Computed values

We ran r2SCAN on Pt9YLa2 (R-3m, no. 166) and found that its density of electronic states at εF is 0.84 per eV per atom. We ran r2SCAN on Ir4LaGe6 (I-42m, no. 121) and found that its lanthanum 5d occupation number per atom is 2.1, its lanthanum 5d band centre (filled states only, Fermi level at zero) is -3.94 eV, its lanthanum 4f occupation number per atom is 0.2, its lanthanum 4f band centre (filled states only, Fermi level at zero) is -2.56 eV, its iridium 5d occupation number per atom is 8.0 and its iridium 5d band centre (filled states only, Fermi level at zero) is -3.97 eV. We ran r2SCAN on Ga5AuCa2 (Cmcm, no. 63) and found that its lightness in the CIE L*a*b* color space is 82, its CIELAB red-green coordinate a* is 2, its CIELAB b* (+ yellow, − blue) is 0.00 and its C*ab is 2. When AgPd5Sc6 (Immm, no. 71) is calculated with r2SCAN, the elastic constant C11 is 168 GPa, the elastic constant C12 is 94.9 GPa, the elastic constant C13 is 83.5 GPa, the elastic constant C22 is 156 GPa, the elastic constant C23 is 95.5 GPa and the elastic constant C33 is 169 GPa. We ran r2SCAN+U+rVV10 on LiIn2VCl5 (Cmc21) and found that its unsigned quadrupole coupling constant (QCC) of V is 0.886 MHz and its max. NQR freq. (V) is 0.190 MHz. We ran r2SCAN on AgCuCa3 (P2_1/m, no. 11) and found that its elastic constant C11 is 46.4 GPa, its elastic constant C12 is 29.6 GPa, its elastic constant C13 is 21.0 GPa, its elastic constant C22 is 49.1 GPa, its elastic constant C23 is 27.9 GPa and its elastic constant C33 is 41.4 GPa. We ran r2SCAN on ScBa2GeO6 (Fm-3m, no. 225) and found that its Vzz(Ba) is 0.00 ×10²¹ V/m², its Vzz(Sc) is 0.00 ×10²¹ V/m², its Vzz(Ge) is 0.00 ×10²¹ V/m², its Vzz(O) is 4.64 ×10²¹ V/m², its η of the EFG at O is 0.00 and its unsigned quadrupole coupling constant (QCC) of O is 2.87 MHz. When Zr3GaC2 (P63/mmc) is calculated with r2SCAN, the elastic constant C11 is 333 GPa, the elastic constant C12 is 81.3 GPa, the elastic constant C13 is 77.4 GPa, the elastic constant C33 is 265 GPa and the elastic constant C44 is 103 GPa.